DFT results

Pd(111) on K2Se3(110), coincidence cell 2 by r²SCAN+rVV10 (remark: this method failed a lab check: work of separation) => ideal work of separation (W_sep) 1.70 J/m^2
Fm-3m NiSi2(110) on Fm-3m ScB12(110) by r²SCAN+rVV10 => ideal work of separation (W_sep) 3.14 J/m^2, minimum distance across the interface d_min 2.04 angstrom, contact potential Vc -0.721 eV
TiN(100) on HoS(100) by r²SCAN+rVV10 => ideal work of separation (W_sep) 0.995 J/m^2, minimum distance across the interface d_min 2.53 angstrom, contact potential Vc 0.531 eV
F-43m TmNiSb(100) on Pm-3m SrTiO3(100) by r²SCAN+rVV10 => ideal work of separation (W_sep) 1.76 J/m^2, minimum distance across the interface d_min 1.82 angstrom, interfacial dipole -0.0620 eV
P-421m BaS3(100) on F-43m InP(111)B by r²SCAN+rVV10 => ideal work of separation (W_sep) 1.38 J/m^2, minimum distance across the interface d_min 2.12 angstrom, interfacial dipole 0.879 eV
Al(100) on AgYTe2(001) by r²SCAN+rVV10 (remark: this method failed a lab check: work of separation) => ideal work of separation (W_sep) 0.538 J/m^2
hexagonal La(0001) on Ru(0001) by r²SCAN+rVV10 => ideal work of separation (W_sep) 3.51 J/m^2, minimum distance across the interface d_min 2.60 angstrom, contact potential Vc -1.75 eV
Ca2ZnN2(001) on hexagonal CdSe(10-10) by r²SCAN+rVV10 => ideal work of separation (W_sep) 0.844 J/m^2, minimum distance across the interface d_min 2.19 angstrom, interfacial dipole -2.63 eV